Simulation summary

Calculations on La2Y2Sb3Bi (I4/mmm) with MACE-MPA-0 (machine-learned potential) yield a ΔEf of -1.14 eV atom⁻¹.

With PET-OMat-S (machine-learned potential), we obtain for a neutral Co-on-Ga antisite (site 3 of 3) in Fe3Co2Ga3 (R3m) (48-atom cell, from the pure elements) a formation energy E_f of 0.61 eV.

With GGA-PBEsol, we obtain for cobalt phosphosulphide(010) surface (Pmn2_1) (13.1 Å film) (remark: doubtful) a work function φ of 5.10 eV.

With PET-OMat-S (machine-learned potential), we obtain for a neutral vacancy on the Nb sublattice (4-fold site) in ordered NbWS3.5Te0.5 (P1) (24-atom cell, from the pure elements) (remark: doubtful: it includes the strain energy of another functional's geometry) a formation energy E_f of 4.77 eV.